HgGa2SSe3 (No. 1) | DFT (PBEsol) | harmonic average of the effective mass of holes over crystal directions 0.254 m0
Ca3PClBr2 (No. 123) | SevenNet-0+D3(BJ) (machine-learned potential) (remark: without LO-TO splitting) | ω_max(Γ) 256 cm^-1
PbTaNbV2O11 (R3m), +2% biaxial strain in the (0001) plane | DFT (r2SCAN) | mean atomic volume 15.6 Å³ per atom
In2Ga3P4Sb (No. 160) | hybrid DFT (HSE06) | calculated E_g^dir 0.341 eV